{"formula": "Ir2In2B", "sg": "Immm, No. 71", "case": "pressure: 3 GPa", "xc": "TASK", "electronic density of states near the Fermi level (within about 0.2 eV) [states/eV per atom]": 0.274}
{"formula": "HfNbMo", "sg": "Imma, No. 74", "xc": "HSE06", "electronic density of states near the Fermi level (within about 0.2 eV) [states/eV per atom]": 0.859}
{"formula": "Ge3S2Se2Te2", "sg": "P3m1, No. 156", "case": "keeping the Sn3S2Se2Te2 lattice", "xc": "r²SCAN+rVV10", "electronic density of states near the Fermi level (within about 0.2 eV) [states/eV per atom]": 0.401}
{"formula": "Ni3AgN", "sg": "Pm-3m, No. 221", "xc": "r²SCAN", "electronic density of states near the Fermi level (within about 0.2 eV) [states/eV per atom]": 0.705, "spin polarization near the Fermi level [%]": -51.22, "largest single-site spin moment (m_max) [μB]": 0.364}